First-principles data

monoclinic Ga3IrY2 (space group Cm) was studied in r2SCAN (remark: metallic, and in good metals electrons carry most of the heat), where its Wiedemann–Franz estimate of the electron thermal conductivity in PBEsol at room temperature equals 16 W/mK, its K/G equals 2.12, its speed of sound (longitudinal) equals 4.41 km s⁻¹, its speed of sound (transverse waves) equals 2.37 km s⁻¹, its mean sound velocity vm equals 2.65 km s⁻¹, its Debye characteristic temperature equals 292 K and its minimum lattice contribution to the thermal conductivity equals 0.70 W/mK.
hexagonal Ti6Ge2Si (space group P-62m) was studied in r2SCAN (remark: metallic, and in good metals electrons carry most of the heat), where its Wiedemann–Franz estimate of the electron thermal conductivity in PBEsol at room temperature equals 26 W/mK, its K/G equals 1.70, its speed of sound (longitudinal) equals 6.93 km s⁻¹, its speed of sound (transverse waves) equals 3.98 km s⁻¹, its mean sound velocity vm equals 4.42 km s⁻¹, its Debye characteristic temperature equals 521 K and its minimum lattice contribution to the thermal conductivity equals 1.3 W/mK.